Calculated properties

amorphous Al2O3 with 7.2 OH per nm², Cl atom (bonded to Mo; accepting 2 H bonds from O; one of 4 alike) of intact adsorbed MoOCl4, coverage 0.90 per nm² by HSE06 ΔSCF on r2SCAN+rVV10 geometries (remark: its lab check passed, but had no case like this; one small patch, and a learned potential made the glass; the surface is metastable, as it has a lower form; less sure, as electrons probably drifted into a level that the hole pulls down) -> EB(Cl 2p3/2) (adsorbate-free surface E_vac = 0, calibrated to one experimental line) 204.26 eV
bare monoclinic ZrO2(-111), Cl atom (in Cl2HSi; bonded to Si, and to Zr of the surface; one of 2 alike) of reacted SiHCl3 (split into Cl2HSi (on O and Zr) and Cl (on Zr)), coverage 0.75 per nm² by HSE06 ΔSCF on r2SCAN+rVV10 geometries (remark: its lab check passed, but had no case like this; other products may be lower) -> EB(Cl 2p3/2) (adsorbate-free surface E_vac = 0, calibrated to one experimental line) 205.59 eV
SiO2(0001) (α-quartz, 9.7 geminal silanols/nm²), Cl atom (bonded to Ta; Cl-Ta 2.26 Å) of intact adsorbed TaCl5, surface coverage 0.70 nm⁻² by HSE06 ΔSCF on r2SCAN+rVV10 geometries (remark: its lab check passed, but had no case like this) -> EB(Cl 2p3/2) (adsorbate-free surface E_vac = 0, calibrated to one experimental line) 205.34 eV
hydroxylated MgO(111), with 13.1 bridging OH per nm², Cl atom (no bond to the surface; accepting 3 H bonds from O) of reacted HCl (split into Cl (with no bond to the surface) and H (on O)), coverage 1.09 per nm² by HSE06 ΔSCF on r2SCAN+rVV10 geometries (remark: its lab check passed, but had no case like this; other products may be lower) -> EB(Cl 2p3/2) (adsorbate-free surface E_vac = 0, calibrated to one experimental line) 200.35 eV
Mo(110) slab with a p(2×1) array of O adatoms in threefold-coordinated hollows (½ monolayer), Cl atom (in Cl3Hf; bonded to Hf, and to 2 Mo of the surface) of the adsorbed product of the step HfCl4 → HfCl3* + Cl*, surface coverage 0.89 nm⁻² by PBEsol ΔSCF on r2SCAN+rVV10 geometries (remark: its lab check passed, but had no case like this; the product may have lower forms) -> Cl 2p3/2 XPS peak position on a Fermi-referenced binding-energy scale calibrated with one measured line 198.85 eV
amorphous HfO2 with a surface OH density of 6.7 nm⁻², Cl atom (bonded to Hf of the surface) of reacted Si(nPr)Cl3 (split into C3H7Cl2Si (on O) and Cl (on Hf)), surface coverage 0.84 nm⁻² by HSE06 ΔSCF on r2SCAN+rVV10 geometries (remark: its lab check passed, but had no case like this; one small patch, and a learned potential made the glass; other products may be lower) -> EB(Cl 2p3/2) (adsorbate-free surface E_vac = 0, calibrated to one experimental line) 202.80 eV
β-Si3N4(0001) (6.0 NH2/nm², 6.0 NH/nm²), Cl atom (in Cl3Si; bonded to Si; one of 3 alike) of the adsorbed product of the step N-H* + SiCl4 → N-SiCl3* + HCl, surface coverage 0.67 nm⁻² by r2SCAN ΔSCF on r2SCAN+rVV10 geometries (remark: its lab check passed, but had no case like this; the product may have lower forms) -> EB(Cl 2p3/2) (adsorbate-free surface E_vac = 0, calibrated to one experimental line) 204.57 eV
Ru(0001) with a quarter monolayer of atomic oxygen adsorbed at hcp hollows in a (2×2) arrangement, Cl atom (bonded to Si) of intact adsorbed SiCl2, surface coverage 0.99 nm⁻² by r2SCAN ΔSCF on r2SCAN+rVV10 geometries (remark: its lab check passed, but had no case like this; a bond of the surface opens) -> Cl 2p3/2 XPS peak position on a Fermi-referenced binding-energy scale calibrated with one measured line 198.98 eV
amorphous HfO2 sandwiched between TiN(001) electrodes with 5.2 additional O atoms/nm², added Cl atom (bonded to 1 Ti at 2.42 Å and 2 Hf at 2.76 to 2.99 Å; 2.3 Å into the amorphous HfO2 from the electrode's outer plane) at Cl on O's site (2.3 Å into the amorphous HfO2 from the electrode's outer plane) in a stack by LAK ΔSCF on r2SCAN geometries (remark: atoms' shifts narrowly missed their lab check; one small model of the interface; the stack has a lower, rebuilt form; the oxide's binding energies are probably too high) -> Fermi-level-referenced Cl 2p3/2 binding energy (calibrated with one measured line) 198.56 eV
bare non-crystalline InGaZnO4, Cl atom (bonded to Ti, and to In of the surface) of intact adsorbed TiCl4, surface coverage 0.86 nm⁻² by HSE06 ΔSCF on r2SCAN+rVV10 geometries (remark: its lab check passed, but had no case like this; one small patch, and a learned potential made the glass) -> EB(Cl 2p3/2) (adsorbate-free surface E_vac = 0, calibrated to one experimental line) 204.81 eV
fully H-covered 4H-SiC(0001) (one adatom on each surface Si site), Cl atom (in ClMoO2; bonded to Mo) of the adsorbed product of the step Si-H* + MoO2Cl2 → Si-MoO2Cl* + HCl, surface coverage 1.02 nm⁻² by r2SCAN ΔSCF on r2SCAN+rVV10 geometries (remark: its lab check passed, but had no case like this; the product may have lower forms) -> EB(Cl 2p3/2) (adsorbate-free surface E_vac = 0, calibrated to one experimental line) 204.45 eV
clean RuAl(110) slab, Cl atom (bonded to Al, and to Ru of the surface; one of 2 alike) of intact adsorbed AlMeCl2, surface coverage 1.00 nm⁻² by r2SCAN ΔSCF on r2SCAN+rVV10 geometries (remark: its lab check passed, but had no case like this; at best metastable, as a reacted form is lower) -> Cl 2p3/2 XPS peak position on a Fermi-referenced binding-energy scale calibrated with one measured line 198.75 eV